First-principles data

compound, space group, case, theory, result
Ag3VTe4, "P-43m, cubic", +1% biaxial strain in the (110) plane, HSE06, "calculated smallest direct gap 1.474 eV; energy relative to the unstrained cell 0.584 meV/atom; mean in-plane stress, positive in tension 0.276 GPa"
Cd6Te5Se, "Cm, monoclinic", -, PET-OMat-S (machine-learned potential), formation energy -0.48 eV/atom